First-principles data

Task: estimate the r²SCAN+rVV10 result for a t-Hf0.5Zr0.5O2 (101) slab in vacuum (P42/nmc, 3 cation layers) (indexed with a 3.6 × 3.6 × 5.2 Å unit cell, Hf and Zr alternating plane by plane, lateral cell vectors relaxed, areas per the as-cut cell, unpassivated faces) (remark: not checked against measurements).
Answer: average bond length in cation layer 1 from the surface with the higher vacuum level 2.149 Å, average bond length in cation layer 2 from the surface with the higher vacuum level 2.133 Å and average bond length in cation layer 3 from the surface with the higher vacuum level 2.147 Å